PBE predicts that a magnesium substitutional on indium (Mg_In) in GaInN2 (R-3m, No. 166) (substitution level 1/7) (remark: doubtful) has a substitution energy of -1.6 eV.